Task: estimate the HSE06 hybrid DFT result for a Cl_Te center in rhombohedral antimony tritelluride (on the 3a site with 6 Sb neighbours at a mean 3.17 Å) (remark: this method missed its lab check).
Answer: maximum stable charge state 1 e and lowest stable defect charge state 0.00 e

Q: What does HSE06 ΔSCF on r²SCAN+rVV10 geometries give for a C atom (in C5H10O2; bonded to 2 O and C, and to C of the surface) of reacted tBuCOOH (turned into C6H13O2 (with CH3 from the slab, on Si)) on CH3-terminated amorphous SiO2 (4.1 Si-CH3 nm⁻²) (coverage 0.69 per nm²) (remark: its lab check passed, but had no case like this; one small patch, and a learned potential made the glass; other products may be lower)?
A: The C 1s BE (vs. E_vac of the adsorbate-free surface, one-point calibration to experiment) is 292.90 eV.

Task: estimate the DD-PBE0 + transition-state theory with r²SCAN prefactors result for an O vacancy in amorphous In-Ga-Zn oxide (In:Ga:Zn = 10:1:1) (177-atom sample no. 1) (remark: a learned potential made the glass; not checked against measurements).
Answer: log10 diffusion coefficient (cm²/s) of the defect with charge +2 at T = 100 °C -18.9, log10 diffusion coefficient (cm²/s) of the defect with charge +2 at T = 200 °C -15.1, log10 diffusion coefficient (cm²/s) of the defect with charge +2 at T = 300 °C -12.7 and log10 diffusion coefficient (cm²/s) of the defect with charge +2 at T = 400 °C -10.9

Task: estimate the ωB97M-V/C-PCM//B3LYP-D4 result for the aqueous cleavage of the Si-F bond of Si(OSiH3)(OH)2-F (a cluster model of fluorinated SiO2) by acid hydrolysis with H3O⁺ (3 further explicit waters, etchant at 1 mol/L, associative path) (remark: this method missed its lab check; probably too high, as the hydronium must stay beside the bond).
Answer: complexation free energy at 25 °C (reactant complex minus separated reactants) 41.8 kJ mol⁻¹, activation free energy from the separated reactants to the first transition state (Si–O bond formation) at 25 °C 75.6 kJ mol⁻¹, ΔG(INT1, adduct) at 25 °C relative to separated reactants 72.1 kJ mol⁻¹, relative free energy of the second transition structure (H transfer) at 25 °C, with the sum of the isolated reactants set to zero 101.5 kJ mol⁻¹, Gibbs free energy of the second intermediate (adduct) relative to the separated reactants at 25 °C 96.0 kJ mol⁻¹ and Gibbs free energy of TS3 (Si-F bond cleavage and H transfer) relative to the separated reactants at 25 °C 114.0 kJ mol⁻¹

Task: estimate the rev-vdW-DF2 result for the reaction NH2NH* → NH2N* + H* on Mo/N-terminated β-Mo2N(001) (remark: this method missed its lab check).
Answer: activation barrier relative to the adsorbed reactant 1.27 eV

Task: estimate the ωB97X-D3(BJ) result for the gas-phase reaction RuO4 + Si(NH2)(OSiH3)3 → RuO3(OSi(OSiH3)3)(NH2) (second reactant: a molecular model of an amino group on oxide; surface modeled: silicon oxynitride).
Answer: net charge on the Ru atom in reactant 1 by Hirshfeld partitioning 1.07 e, Si–N bond length (reacting bond, second reactant) 1.70 Å, Mayer bond order in reactant 2 of the Si–N bond involved in the reaction 1.31 and Hirshfeld partial charge on Si at the reaction site of the second reactant 0.58 e

Q: What does HSE06 ΔSCF on r²SCAN+rVV10 geometries give for a surface O atom (bonded to 3 Al, and to Si of the adsorbate; 0.1 Å above the adsorbate-free surface's top heavy atom; one of 3 alike) beside reacted Si2Cl6 (split into Cl5Si2 (on Al and O) and Cl (on Al)) on bare (0001) surface of α-Al2O3 (coverage 0.73 per nm²) (remark: its lab check passed, but had no case like this; other products may be lower)?
A: The O 1s BE (vs. E_vac of the adsorbate-free surface, one-point calibration to experiment) is 536.70 eV and the O 1s chemical shift referenced to the substrate's own O 1s line is 1.46 eV.

Task: estimate the r²SCAN+rVV10 on rescaled rev-vdW-DF2 geometries result for one I dopant at a first-layer Rh lattice site of the Rh(110) slab (I relaxes off the site) (remark: the same calculation in rev-vdW-DF2 missed its lab check on pure metals; metastable, as the impurity lies lower away from the site).
Answer: E_f(I_Rh) vs. HI(g) − 0.5 H2(g) and solid Rh -1.79 eV and segregation energy ΔE_seg referenced to a like site 5.2 Å beneath the surface (negative values favour this site) -4.21 eV

Q: What does r²SCAN+rVV10 on rescaled rev-vdW-DF2 geometries give for outward diffusion of O at the Al-terminated γ-TiAl(110) surface (indices of the four-atom cell, 1.5 O atoms/nm², from its most stable site up to 2.15 Å deep to that on the surface) (remark: not checked against measurements; the slab may have a lower magnetic state)?
A: The energy barrier for the entire pathway, neglecting zero-point vibrational energy is 1.16 eV.

Task: estimate the a collision-limit estimate on CCSD(T)//PBE0-D3(BJ) result for the gas-phase reaction GaMe(OMe)2 → Ga(OMe)2 + Me (remark: not checked against measurements).
Answer: log10(k∞,max/s⁻¹) at 200 °C -17.9, log10(k∞,max/s⁻¹) at 300 °C -11.6 and log10(k∞,max/s⁻¹) at 400 °C -7.2

Task: estimate the harmonic transition-state theory on RPBE//rev-vdW-DF2 result for the decomposition of surface-bound OOH to surface-bound OH and oxygen adatom on Ru(0001) (remark: the path may not begin at the reactant's pose; no saddle was found on the path).
Answer: base-10 logarithm of the per-site reverse rate constant in s⁻¹ at 300 °C and unit coverages -14.6

Q: What does ωB97X-D3(BJ) give for gaseous SiHFClI⁺ (doublet, cation of: chlorofluoroiodosilane)?
A: The bond angle ∠(Cl–Si–I) is 96 degrees, the bond angle ∠(F–Si–H) is 114 degrees, the bond angle ∠(F–Si–I) is 103 degrees and the bond angle ∠(H–Si–I) is 107 degrees.

Q: What does r2SCAN meta-GGA give for an O atom (bonded to 2 In and 2 Zn; 3.19 Å from the defect) at an O vacancy holding one H (charge -1; as H on metal; the missing O was bonded to 2 In and 2 Zn; nearest metals In at 1.7 Å, Zn at 1.9 Å, Zn at 2.0 Å, Zn at 2.6 Å and Zn at 3.3 Å) in amorphous In-Ga-Zn oxide (In:Ga:Zn = 1:1:2) (remark: such values missed their lab check; a learned potential made the glass; it may ionize in a larger cell; metals trap two of the electrons, and in HSE06 such forms are almost never as stable as charge +1; includes a lasting rearrangement of the glass)?
A: The nuclear quadrupole coupling constant C_Q of ¹⁷O is -2.00 MHz and the asymmetry ηQ of the quadrupole coupling tensor is 0.12.

Task: estimate the r²SCAN+rVV10//rev-vdW-DF2 result for cyclo[CCH(O)CH2CH2CCHCH2CH2]* + O* → cyclo[CCH(O)CH2CH2CCHCH2CH]* + OH* on Ir(111) (remark: not checked against measurements).
Answer: ΔE_rxn (species adsorbed separately) -0.36 eV

Q: What does r²SCAN with HSE06 band edges give for an As_i center in wurtzite zinc(II) oxide (remark: a lower state may be missing; such peaks were too low in GaN)?
A: The Eem (radiative h⁺ capture, initial charge +1) is 1.03 eV.

Q: What does ωB97M-V//ωB97X-D3(BJ) give for gaseous ZnEt(OH) (name: ethyl(hydroxo)zinc)?
A: The energy of the relaxed cation relative to the cation at the neutral geometry is -0.59 eV.

Q: What does r2SCAN meta-GGA give for wurtzite GaN with Zn on 8.33% of the cation sites and Ge on 8.33% of the cation sites (stress-free, one quasi-random Ga40Zn4Ge4N48 cell) (remark: not checked against measurements)?
A: The kt2 (electromechanical coupling) is 1.2 %.

Task: estimate the HSE06 on r²SCAN geometries result for an In atom (bonded to 4 O at 2.02 to 2.12 Å) in InGaZnO4 (amorphous, low density, 4.75 g/cm³) (defect-free, quenched sample 3) (remark: such values missed their lab check, which had only other elements; a learned potential made the glass; the sign means little, as η is near 1).
Answer: ¹¹⁵In quadrupolar coupling constant C_Q 283 MHz

Task: estimate the r²SCAN+rVV10 result for bis(cyclopentadienyl)ruthenium adsorbed on a full inhibitor layer of aniline (bound by aniline → C6H6N* + ½ H2; 4.5 per nm²), less one molecule per cell, on clean (100)-oriented TiN surface (1.78 nm² cell).
Answer: d(C_ads–Ti_surf), shortest 2.90 Å, height of the precursor's Ru relative to the undisturbed layer's topmost non-H atom -1.2 Å and net Bader charge of the adsorbed molecule 0.00 e

Q: What does r2SCAN meta-GGA give for Fe on Ga's site in beta-Ga2O3 (C2/m) (on the 4i site with 6 O neighbours at a mean 2.00 Å)?
A: The Bader charge of the Fe atom in charge state +2 is 1.99 e, the Bader charge of the Fe atom in charge state 0 is 1.90 e and the Bader charge of the Fe atom in charge state -1 is 1.46 e.

Task: estimate the LAK on r²SCAN geometries result for a Zn atom (bonded to 4 O; 3.18 Å from the defect) at interstitial H (charge -1; as a hydroxyl; nearest metals Ga at 2.5 Å, Ga at 2.6 Å, Ga at 2.9 Å, Ga at 3.0 Å and Zn at 3.2 Å) in amorphous In-Ga-Zn oxide (In:Ga:Zn = 1:2:1) (remark: such values missed their lab check; a learned potential made the glass; metals trap two of the electrons, and in HSE06 such forms are almost never as stable as charge +1).
Answer: ⁶⁷Zn quadrupolar coupling constant C_Q -13.7 MHz

Q: What does PBEsol ΔSCF on r²SCAN+rVV10 geometries give for a surface Cu atom (bonded to 9 Cu, and to C of the adsorbate; level with the adsorbate-free surface's top heavy atom) beside the adsorbed product of the step aniline → NHPh* + H* (aniline dissociates at a bond to H) on clean Cu(111) surface (coverage 1.14 per nm²) (remark: its lab check passed, but had no case like this; the product may have lower forms)?
A: The copper 2p3/2 electron binding energy below the Fermi level after calibration against a single experimental peak is 932.70 eV and the Cu 2p3/2 chemical shift referenced to the substrate's own Cu 2p3/2 line is -0.11 eV.

Task: estimate the r2SCAN meta-GGA result for a Br_i center in nickel monoaluminide (Pm-3m) (most stable site, Br next to 4 Ni and 4 Al, Br taken from HBr with release of H2) (remark: not checked against measurements; the small cell strains the interstitial, raising its energy).
Answer: dissolution energy neglecting zero-point vibrations 8.37 eV and zero-point-corrected energy of solution ΔE_sol 8.38 eV

Q: What does harmonic transition-state theory on RPBE//rev-vdW-DF2 give for the reaction RuCl2(CO)3* → RuCl2(CO)2* + CO* on Ru/Si-terminated CsCl-type RuSi(110)?
A: The lg(k_fwd/s⁻¹) at 200 °C is 8.8, the lg(k_fwd/s⁻¹) at 300 °C is 9.5, the lg(k_fwd/s⁻¹) at 400 °C is 9.9, the base-10 logarithm of the per-site reverse rate constant in s⁻¹ at 300 °C and unit coverages is 2.7 and the log10 of the reaction probability per gas-surface collision at 300 °C is 0.0.

Q: What does scalar-relativistic ωB97M-V give for an isolated pair of neutral Cd and I atoms (lowest electronic state found, relative to the separate atoms) (remark: not checked against measurements)?
A: The potential energy of interaction with the atoms 0.35 Å apart is 9355.4 eV, the potential energy of interaction with the atoms 0.4 Å apart is 6518.6 eV, the potential energy of interaction with the atoms 0.45 Å apart is 4735.0 eV, the potential energy of interaction with the atoms 0.5 Å apart is 3517.9 eV, the potential energy of interaction with the atoms 0.6 Å apart is 1996.5 eV and the potential energy of interaction with the atoms 0.7 Å apart is 1165.5 eV.

Task: estimate the ωB97X-D3(BJ) result for gaseous BF3(NH3) (name: amminetrifluoroboron).
Answer: zero-point energy 1.431 eV, harmonic wavenumber of the lowest-frequency vibration 135 cm^-1 and max. harmonic vib. freq. 3608 cm^-1

Q: What does DFT (PBEsol) give for a 6-atom Pt cluster on monolayer WSe2 (unreacted with the surface) (remark: the same calculation in r2SCAN+rVV10 missed its lab check; the program warned about an electronic state)?
A: The energy of the heaped or upright form less the flat-lying form is -1.18 eV.

Q: What does r²SCAN+rVV10 give for the reaction SiMe3(NMe2) → SiMe3* + NMe2* (dissociative adsorption) on Au(111) clean surface (1.16 nm² cell)?
A: The d(Si–N) at the TS (bond cleaved) is 2.52 Å and the lower bound on the imaginary frequency of the transition state is 119 cm^-1.

Task: estimate the r²SCAN-D4//ωB97X-D3(BJ) result for the formation of the Ge(NH2)⁺/NH2⁻ ion pair in electron collisions with free Ge(NH2)2 molecules (remark: not checked against measurements).
Answer: thermodynamic threshold (T = 0 K) 9.89 eV

Task: estimate the PBE0-D3(BJ) result for the gas-phase reaction TiCl3(StBu) → TiCl3(SH) + Me2C=CH2 (remark: not checked against measurements).
Answer: molar enthalpy of reaction, Δ_rH_m, at 298 K 91.8 kJ mol⁻¹ and ΔS_rxn at 298 K and 1 bar 190 J/(mol K)

Q: What does r²SCAN + spin-orbit coupling + Boltzmann transport with a constant mean free path give for OsZrGe (P-62m) (r2SCAN structure) (remark: not checked against measurements)?
A: The relative resistivity change in a transverse magnetic field (orbital effect, averaged over three axes, B times mean free path of 100 T nm) is 1.9 %, the relative resistivity change in a transverse magnetic field (orbital effect, averaged over three axes, B times mean free path of 1000 T nm) is 52 %, the longitudinal orbital magnetoresistance Δρ/ρ at Bℓ = 100 T nm, averaged over three axes is 0.76 % and the longitudinal orbital magnetoresistance Δρ/ρ at Bℓ = 1000 T nm, averaged over three axes is 14 %.

Q: What does r2SCAN meta-GGA give for Ca2Pd2Cd (Immm) (r2SCAN structure, axes a < b < c)?
A: The average Fermi velocity is 7.76 ×10⁵ m/s.